hexagonal Sc3CuIn2Al3 (P-62m, hexagonal) was studied in PBEsol, where its theoretical VBM–CBM gap equals 0.00 eV.

trigonal MgAgInSn (P3m1, trigonal) (on the lattice of MgPdInSn) was studied in HSE06, where its theoretical VBM–CBM gap equals 0.00 eV.

trigonal PdCuIn2 (P-3m1, trigonal) was studied in r²SCAN+D3(BJ)+SOC, where its theoretical VBM–CBM gap equals 0.00 eV.

tetragonal Sc4CuPd3 (P4/mmm, tetragonal) was studied in WC, where its theoretical VBM–CBM gap equals 0.00 eV.